Simulation summary

Calculations on Mo₂NbSi₆ in C2/m, No. 12 with PET-MAD-S 1.6 (machine-learned potential) (remark: without LO-TO splitting) yield a maximum zone-center phonon frequency (no LO-TO splitting) of 404 cm⁻¹.
Calculations on NiSi₂ (nickel disilicide) in Fm-3m, No. 225 (uniaxial ε_[001] = +2.4%, ε⊥ = 0) with GFN1-xTB (tight binding) (remark: without LO-TO splitting) yield a maximum zone-center phonon frequency (no LO-TO splitting) of 174 cm⁻¹.
With SevenNet-l3i5 (machine-learned potential), we obtain for RuTiO₃ in R3c, No. 161 (remark: doubtful: it relaxed to a cell whose proportions differ from the given one's by over 8%; without LO-TO splitting) a maximum zone-center phonon frequency (no LO-TO splitting) of 594 cm⁻¹.
With PET-MAD-S 1.6 (machine-learned potential), we obtain for CuAu-ordered AlGaN2 in P-4m2 (remark: without LO-TO splitting) a maximum zone-center phonon frequency (no LO-TO splitting) of 697 cm⁻¹.
Calculations on ZrN (zirconium nitride) in P6₃/mmc, No. 194 with r²SCAN (remark: without LO-TO splitting) yield a maximum zone-center phonon frequency (no LO-TO splitting) of 459 cm⁻¹.
With MACE-MPA-0 (machine-learned potential), we obtain for NiPt₂PdSi₄ in Pm, No. 6 (remark: without LO-TO splitting) a maximum zone-center phonon frequency (no LO-TO splitting) of 392 cm⁻¹.
With EAM (force field), we obtain for FeCoPtNi in Pmmm (remark: without LO-TO splitting) a maximum zone-center phonon frequency (no LO-TO splitting) of 278 cm⁻¹.
With LDA, we obtain for MoSTe in R3m (+1.5% biaxial strain in the (0001) plane) (remark: without LO-TO splitting) a maximum zone-center phonon frequency (no LO-TO splitting) of 411 cm⁻¹.